First-principles data

DFT-r2SCAN gives TiCuAu (I4mm) a colour CIELAB (L*) of 75, a colour CIELAB (a*) of -1, a colour CIELAB (b*) of 6 and a colour CIELAB (C*) of 6.